Simulation summary

1. bulk solid LiF (Fm-3m), etch reaction LiF(s) + HNMe2(g) → Li(NMe2)(g) + HF(g): HSE06-D3(BJ)//r2SCAN+rVV10 (remark: only r2SCAN+rVV10 has a lab check's verdict) overall reaction energy per atom removed 4.79 eV
2. clean Si(111)-2×2 with adatoms, reaction SiHCl3(g) → SiCl3* + H* (dissociative adsorption; SiCl3 goes to the Si rest atom and H to the Si adatom) at an adatom and the nearest rest atom (bare Si and bare Si), 1.54 nm² cell: HSE06-D3(BJ)//r2SCAN+rVV10 (remark: r2SCAN+rVV10 missed its lab check on barriers; a barrierless path may exist) energy barrier relative to the adsorbed reactants 0.35 eV, TS energy relative to isolated reactants -0.25 eV, reverse barrier 2.25 eV, overall Ea (max. rise from any state to a later state) 0.35 eV
3. the aqueous oxidation of the Si-Si bond of SiF3-Si(SiH3)3 (a cluster model of silicon) by peracetic acid, 3 further explicit waters, etchant at 1 mol/L, multistep oxidation: ωB97M-V/SMD//B3LYP-D4 (remark: this method missed its lab check; the change with temperature is unreliable) Δ‡G at 80 °C (greatest increase from the reactants or any preceding local minimum) 58.3 kJ mol⁻¹, log10 of the per-bond transition state theory rate in s⁻¹ at 80 °C in 1 M etchant 4.2
4. amorphous In-Ga-Zn oxide (In:Ga:Zn = 2:1:1), O atom (bonded to 2 In, 1 Ga and 1 Zn; 3.79 Å from the defect) at an O vacancy holding two H (charge +2; as one H on metal and a hydroxyl; the missing O was bonded to 4 In; nearest metals In at 2.0 Å, In at 2.3 Å, In at 2.4 Å, In at 2.7 Å and In at 3.6 Å): LAK on r2SCAN geometries (remark: such values missed their lab check; a learned potential made the glass) ¹⁷O QCC (C_Q) 2.58 MHz